Task: estimate the RPBE result for a single Pd adatom at an A step (with a square microfacet) of Ti(0001) (remark: the same calculation in r2SCAN+rVV10 missed its lab check on metal adatoms).
Answer: adsorption energy at the step's foot, from the free atom (negative if bound) -4.631 eV

Task: estimate the PBEsol result for a single Ag adatom at a close-packed step of Nb(110) (remark: the same calculation in r2SCAN+rVV10 missed its lab check on metal adatoms).
Answer: adsorption energy at the step's foot, from the free atom (negative if bound) -3.526 eV

Task: estimate the RPBE result for a single Ti adatom at a B step (with a triangular microfacet) of Mg(0001) (remark: the same calculation in r2SCAN+rVV10 missed its lab check on metal adatoms; the adatom is metastable, as it's lower once it enters or rearranges the surface).
Answer: adsorption energy at the step's foot, from the free atom (negative if bound) -2.758 eV

Q: What does r²SCAN+rVV10 give for a lone Ag adatom on stepped Rh(111) at the B step (triangular microfacet) (remark: this method missed its lab check on metal adatoms; the slab's magnetism may be an artefact)?
A: The adsorption energy at the step's foot, from the free atom (negative if bound) is -3.409 eV.